According to r²SCAN, Ir replacing Ti in PZT 50/50 (R3m) (remark: the spin is unsure) has a number of singly occupied orbitals in the -1 charge state of 0.0, a number of singly occupied orbitals in the -5 charge state of 0.0, a m_loc(Ir), q = +3, PAW-sphere projection of 1.09 μ_B, a m_loc(Ir), q = +2, PAW-sphere projection of 1.47 μ_B, a m_loc(Ir), q = +1, PAW-sphere projection of 1.11 μ_B and a m_loc(Ir), q = 0, PAW-sphere projection of 0.64 μ_B.
At the r2SCAN+rVV10 level, the Ta interstitial in arsenic triselenide (C2/m) (remark: the spin is unsure; a lower state may be missing) shows a number of singly occupied orbitals in the +4 charge state of 1, a number of singly occupied orbitals in the -1 charge state of 0.0 and a m_loc(Ta), q = +4, PAW-sphere projection of 0.42 μ_B.
According to r²SCAN, Mn on Ba's site in tetragonal BaTiO3 (P4mm) (remark: the perfect host is probably unstable at 0 K) has a number of singly occupied orbitals in the +2 charge state of 3, a number of singly occupied orbitals in the +1 charge state of 4, a m_loc(Mn), q = +2, PAW-sphere projection of 3.20 μ_B and a m_loc(Mn), q = +1, PAW-sphere projection of 3.64 μ_B.
According to r2SCAN+rVV10, Bi replacing S in Ge4SeS3 (P-1) (alloy with ordered site occupancy, 2i crystallographic site with 3 adjacent germanium atoms, 2.43 Å away on average) has a number of singly occupied orbitals in the +1 charge state of 0.0, a number of singly occupied orbitals in the 0 charge state of 1, a number of singly occupied orbitals in the -1 charge state of 0.0 and a m_loc(Bi), q = 0, PAW-sphere projection of 0.28 μ_B.
At the r²SCAN level, Pt replacing La in rhombohedral perovskite lanthanum aluminate (remark: the spin is unsure) shows a number of singly occupied orbitals in the +3 charge state of 0.0, a number of singly occupied orbitals in the +1 charge state of 0.0, a number of singly occupied orbitals in the 0 charge state of 1, a number of singly occupied orbitals in the -1 charge state of 0.0, a number of singly occupied orbitals in the -2 charge state of 1 and a number of singly occupied orbitals in the -3 charge state of 0.0.
According to r2SCAN+rVV10, Sr on Ga's site in GaAlSb2 (P-4m2) (an ordered alloy) has a number of singly occupied orbitals in the 0 charge state of 1, a number of singly occupied orbitals in the -1 charge state of 0.0 and a m_loc(Sr), q = 0, PAW-sphere projection of 0.03 μ_B.
According to r²SCAN, Ge replacing In in InAl3P4 (P-43m) (ordered phase of the alloy) has a number of singly occupied orbitals in the +1 charge state of 0.0 and a number of singly occupied orbitals in the 0 charge state of 1.
According to r²SCAN, B replacing P in zinc-blende aluminum phosphide (F-43m) (remark: the spin is unsure) has a number of singly occupied orbitals in the +1 charge state of 1 and a m_loc(B), q = +1, PAW-sphere projection of 0.24 μ_B.
According to r2SCAN+rVV10, the O interstitial in Al4Sb3As (P-43m) (ordered phase of the alloy) (remark: the spin is unsure; a lower state may be missing) has a number of singly occupied orbitals in the +1 charge state of 1, a number of singly occupied orbitals in the 0 charge state of 0.0, a number of singly occupied orbitals in the -1 charge state of 1, a number of singly occupied orbitals in the -2 charge state of 0.0, a m_loc(O), q = +1, PAW-sphere projection of 0.02 μ_B and a m_loc(O), q = -1, PAW-sphere projection of 0.01 μ_B.
According to r²SCAN, the Ti interstitial in MgZn3Se4 (P-43m) (ordered phase of the alloy) (remark: the spin is unsure; a lower state may be missing) has a number of singly occupied orbitals in the +4 charge state of 0.0, a number of singly occupied orbitals in the +3 charge state of 1, a number of singly occupied orbitals in the +2 charge state of 2, a number of singly occupied orbitals in the +1 charge state of 3, a m_loc(Ti), q = +3, PAW-sphere projection of 0.87 μ_B and a m_loc(Ti), q = +2, PAW-sphere projection of 1.56 μ_B.
According to r²SCAN, interstitial Mn in Si2CN4 (Aea2) (remark: a lower state may be missing) has a number of singly occupied orbitals in the +2 charge state of 5, a number of singly occupied orbitals in the +1 charge state of 4, a number of singly occupied orbitals in the 0 charge state of 3, a number of singly occupied orbitals in the -1 charge state of 4, a number of singly occupied orbitals in the -2 charge state of 3 and a m_loc(Mn), q = +2, PAW-sphere projection of 4.45 μ_B.
According to r²SCAN, B replacing Sb in Al8SbAs7 (F-43m) (ordered phase of the alloy) has a number of singly occupied orbitals in the -1 charge state of 1, a number of singly occupied orbitals in the -2 charge state of 0.0 and a m_loc(B), q = -1, PAW-sphere projection of 0.17 μ_B.
According to r²SCAN, Ag replacing Ge in α-quartz germanium dioxide (remark: the spin is unsure) has a number of singly occupied orbitals in the +3 charge state of 2, a number of singly occupied orbitals in the +2 charge state of 3, a number of singly occupied orbitals in the 0 charge state of 1, a number of singly occupied orbitals in the -1 charge state of 0.0, a number of singly occupied orbitals in the -2 charge state of 1 and a number of singly occupied orbitals in the -3 charge state of 0.0.
According to r²SCAN, C on F's site in CaF2 (Fm-3m) (remark: the spin is unsure) has a number of singly occupied orbitals in the +5 charge state of 0.0, a number of singly occupied orbitals in the +3 charge state of 0.0, a number of singly occupied orbitals in the +2 charge state of 1, a number of singly occupied orbitals in the +1 charge state of 2, a number of singly occupied orbitals in the -1 charge state of 2 and a number of singly occupied orbitals in the -2 charge state of 1.
According to r2SCAN+rVV10, vanadium replacing In in In3AlAs4 (P-43m) (ordered phase of the alloy) has a number of singly occupied orbitals in the +1 charge state of 1, a number of singly occupied orbitals in the 0 charge state of 2, a m_loc(V), q = +1, PAW-sphere projection of 1.40 μ_B and a m_loc(V), q = 0, PAW-sphere projection of 1.95 μ_B.
At the r²SCAN level, Pd on Si's site in diamond cubic Si (Fd-3m) (remark: the spin is unsure) shows a number of singly occupied orbitals in the +2 charge state of 0.0, a number of singly occupied orbitals in the +1 charge state of 1 and a m_loc(Pd), q = +1, PAW-sphere projection of 0.17 μ_B.